Simulation summary

Formula	Space group	Method	Remark	Highest-frequency Γ mode without LO–TO splitting [1/cm]
RuAgZn2	P4/mmm, No. 123	PBEsol	without LO-TO splitting	238